Simulation summary

compound	symmetry	system	theory	remark	result
orthorhombic Ni2Si (010)	Pmmn	7.5 Å film	rev-vdW-DF2	doubtful: it includes the strain energy of another functional's geometry	surface energy per unit area 2.13 J/m^2
monoclinic Mg2Sn2PAs3	C2	tellurium dopant on a phosphorus site, 1 in 4	r²SCAN	-	lattice parameter a 13.44 angstrom; unit-cell edge length b 6.100 angstrom; lattice constant c 6.082 angstrom; ⟨d⟩ from the doped site to its 4 NNs 2.850 angstrom; relative change in mean atomic volume 2.980 %
Si7CGe6	R3	Al substituting for Si (site 3 of 3), 1 in 14	PET-OMAD-S+D3(BJ) (machine-learned potential)	-	substitution energy E_sub 0.53 eV
tetragonal HfNiSi2	P4/nmm	-	PET-OMat-S (machine-learned potential)	-	volume 14.9 Å³ per atom
cubic Cs2LuAgF6 (110)	Fm-3m	12.9 Å film	HSE06	-	calculated Eg 4.42 eV
InSn3	P-6m2	(11-20) surface, 4.9 Å film	r²SCAN	doubtful: it includes the strain energy of another functional's geometry	surface energy per unit area 0.31 J/m^2
orthorhombic HfCuGaAl	Pmmm	gold dopant on a gallium site, 1 in 8	HSE06	-	electronic density of states near the Fermi level (within about 0.4 eV) 0.304 states/eV per atom
orthorhombic CrSbS3	Pnma	-	PBEsol+DMFT	-	long-time d-shell moment in the paramagnet (maximum over sites) 3.116 μ_B; largest equal-time local magnetic moment of any d shell 3.325 μ_B
D022 VPt3	I4/mmm	iron dopant on a platinum site (site 2 of 2), 1 in 24	r²SCAN	-	electronic density of states near the Fermi level (within about 0.4 eV) 0.822 states/eV per atom; spin polarization ratio near the Fermi energy 27.84 %; total magnetization of the cell 12.63 μ_B; maximum atom-resolved spin moment 3.375 μ_B
orthorhombic TiCoAl (001)	Cmcm	4.0 Å film	EAM (force field)	-	surface energy per unit area 1.43 J/m^2
tetragonal Y2Pt4Al3Ge	P-4m2	neutral aluminum on the platinum site (site 2 of 3), 30-atom cell, from the pure elements	HSE06	doubtful: it includes the strain energy of another functional's geometry	energy of formation 1.69 eV
rhombohedral Y2Ir3Ga	R-3m	neutral yttrium on the gallium site, 48-atom cell	r²SCAN+SOC	-	electronic density of states near the Fermi level (within about 0.4 eV) 0.636 states/eV per atom